| Formula | System | Theory | Remark | d_As–P (4 nearest P) [Å] | As–P bond-stretching stiffness for each of the 4 P atoms closest to As [eV/Å²] |
|---|---|---|---|---|---|
| cubic boron phosphide | As at the B position, charge state +2 | hybrid DFT (HSE06) | from a small supercell, whose images affect the defect strongly | 2.21 | 13.6 |